First-principles data

DFT-HSE06 predicts that an In atom (bonded to 6 O at 2.09 to 2.48 Å; 3.6 Å into the amorphous InGaZn4O7 from the interface) in a stack of a-Al2O3/a-InGaZn4O7 stack (remark: one small model of the interface) has an intrinsic-atomic-orbital (IAO) charge of In (ground state) of 1.13 e.
PBE0-D3(BJ)//ωB97X-D3(BJ) predicts that gaseous PtBr2(CO)2 (name: dibromodicarbonylplatinum) (remark: not checked against measurements) has a vertical ionization energy of 9.41 eV, an adiabatic ionization energy of 9.09 eV, a vertical electron affinity of 1.25 eV, an adiabatic electron affinity of 2.02 eV and an anion vertical detachment energy of 2.96 eV.
PBE0-D3(BJ)//ωB97X-D3(BJ) predicts that gas-phase formation of a rearranged SiH3O⁺ ion via e⁻ + AlH(OSiH3) → AlH + SiH3O⁺ + 2e⁻ (remark: not checked against measurements) has a thermochemical threshold energy at 0 K of 10.56 eV.
RPBE//rev-vdW-DF2 predicts that the detachment of one carbon atom from a C4* star to form CCC* and C* on Ir(211) (star-C4: three bare carbon atoms around a fourth) (remark: the surface itself rearranges) has an activation barrier from the adsorbed reactant of 0.93 eV.
r2SCAN+rVV10//rev-vdW-DF2 predicts that solid Ga(C7H9N)Cl3 (C7H9N has SMILES Cc1cncc(C)c1) (molecular crystal, space group P-1, Z = 2 in the primitive cell) (remark: the same calculation in rev-vdW-DF2 missed its lab check on differences between like compounds) has a static sublimation energy (no vibrations) of 126.9 kJ/mol and a sublimation enthalpy at 298 K of 120.0 kJ/mol.
DFT-r2SCAN predicts that the 9 non-hydroxyl O atoms (those within 4 Å of the defect) at interstitial H (charge -1; as a hydroxyl; nearest metals Zn at 2.3 Å, Zn at 2.4 Å, Zn at 2.4 Å, Zn at 2.5 Å and In at 2.8 Å) in amorphous In-Zn oxide (In:Zn = 1:5) (remark: not checked against measurements; a learned potential made the glass; it may ionize in a larger cell; metals trap two of the electrons, and in HSE06 such forms are almost never as stable as charge +1; without the cell's charged background, about 0.2 eV higher per unit of positive charge) has a mean initial-state O 1s binding-energy shift (relative to the same atoms without the defect) of -0.14 eV.
ωB97M-V/SMD//B3LYP-D4 with 12 explicit outer waters and a learned potential's vibrations gives the aqueous conversion of [Ta(C2H3O2)(OH)5]⁻ (octahedral, singlet, ligand bound by 1 carboxyl O) to [Ta(C2H3O2)(OH)5]⁻ (pentagonal bipyramidal, singlet, ligand bound by 2 carboxyl O) (ligand, in any protonation state: acetate) (remark: not checked against measurements; unsure by about 10 kJ/mol) a standard Gibbs energy change at 25 °C of 30.0 kJ/mol.
PBEsol ΔSCF on r2SCAN+rVV10 geometries gives a surface Ga atom (bonded to 3 O, and to N of the adsorbate; 1.1 Å below the adsorbate-free surface's top heavy atom) beside intact adsorbed SiH(NMe2)3 on pristine surface of amorphous InGaZnO4 (coverage = 0.86/nm2) (remark: its lab check passed, but had no case like this; one small patch, and a learned potential made the glass; its calibration, in a metal, may not carry over; at best metastable, as a reacted form is lower; a bond of the surface opens) a core-level Ga 2p3/2 binding energy (from the vacuum level of the adsorbate-free surface, calibrated to one measured line) of 1123.33 eV.